Q: What does LAK on r2SCAN geometries give for a Zn atom (bonded to 4 O; 3.32 Å from the defect) at an O vacancy holding two H (charge +2; as one H on metal and a hydroxyl; the missing O was bonded to 1 In, 1 Ga and 2 Zn; nearest metals Ga at 1.8 Å, Zn at 2.1 Å, In at 2.3 Å, Zn at 2.5 Å and Zn at 3.3 Å) in amorphous InGaZnO₄ generated with a cooling rate of 270 K/ps (remark: such values missed their lab check; a learned potential made the glass)?
A: The zinc-67 quadrupolar coupling C_Q is 22.9 MHz.